First-principles data

With r²SCAN, we obtain for Mo5N6 (11-21) (space group P6_3/mcm) a work function Φ of 4.23 eV.
Calculations on La3Sn (221) (space group Pm-3m) with PBE yield a work function Φ of 2.71 eV.
Calculations on B2 ZrRh (110) with r2SCAN+rVV10 yield a work function Φ of 3.91 eV.
With r²SCAN, we obtain for YPd2Ga (101) (space group Pnma) a work function Φ of 3.13 eV.
With r²SCAN, we obtain for AcPt2Si2 (102) (space group I4/mmm) a work function Φ of 4.06 eV.
Calculations on the (10-12) surface of SrPdAs (space group P63/mmc) with r²SCAN yield a work function Φ of 3.80 eV.
With PBE, we obtain for the (110) surface of LaCu2In (space group Fm-3m) a work function Φ of 3.07 eV.
With PBE, we obtain for Ac3Sn (111) (space group Pm-3m) a work function Φ of 3.02 eV.
With r2SCAN+rVV10, we obtain for SrCuSi (0001) (space group P6_3/mmc) a work function Φ of 1.88 eV.
Calculations on V6C2N (11-22) (space group P-31m) with r²SCAN yield a work function Φ of 3.81 eV.
With r²SCAN, we obtain for CsAuSn2 (010) (space group Cmcm) a work function Φ of 1.56 eV.
Calculations on α-Na2MgPb (0001) with r²SCAN yield a work function Φ of 2.14 eV.
With PBE, we obtain for L21 Ni2ZrSn (111) (spin polarisation off) a work function Φ of 4.56 eV.
With r²SCAN, we obtain for WAl12 (100) (space group Im-3) a work function Φ of 4.11 eV.
With PBE, we obtain for BaPd3 (210) (space group Pm-3m) a work function Φ of 3.13 eV.
With r2SCAN+rVV10, we obtain for BaTh3Ir2Pt2 (001) (space group Pmmn) a work function Φ of 2.37 eV.
Calculations on CsCl-type RhBe (310) with r²SCAN yield a work function Φ of 4.45 eV.
With r²SCAN, we obtain for the (001) surface of Pt2AuGa (space group P2/m) a work function Φ of 5.22 eV.
Calculations on CePdP (10-12) (space group P6_3/mmc) with r2SCAN+rVV10 yield a work function Φ of 3.06 eV.
With r2SCAN+rVV10, we obtain for CsPd2Si2 (001) (space group I4/mmm) a work function Φ of 1.22 eV.
With r²SCAN, we obtain for PdAu (011) (space group Pmma) a work function Φ of 5.33 eV.
With r²SCAN, we obtain for the (013) surface of HfIrPt (space group Pnma) a work function Φ of 4.70 eV.
Calculations on Hf2TcOs (110) (space group Fm-3m) with r²SCAN yield a work function Φ of 4.40 eV.
Calculations on the (001) surface of KBeP (space group P4/nmm) with r2SCAN+rVV10 yield a work function Φ of 1.65 eV.
Calculations on Y2Hf4W9Re3 (001) (space group C2/m) with PBE yield a work function Φ of 2.57 eV.
Calculations on TbBe2Si2 (103) (space group I4/mmm) with r²SCAN yield a work function Φ of 4.09 eV.
Calculations on KCu2Se2 (001) (space group I4/mmm) with PBE yield a work function Φ of 2.15 eV.
With r²SCAN, we obtain for LaPd2Al (101) (space group Pnma) a work function Φ of 2.78 eV.
Calculations on Th3Rh (010) (space group Cmcm) with r²SCAN yield a work function Φ of 3.18 eV.
With r2SCAN+rVV10, we obtain for TaTc (110) (space group Pm-3m) a work function Φ of 4.79 eV.
Calculations on Au3In2 (10-13) (space group P-3m1) with r2SCAN+rVV10 yield a work function Φ of 4.60 eV.
With PBE, we obtain for B2 IrGa (110) a work function Φ of 4.94 eV.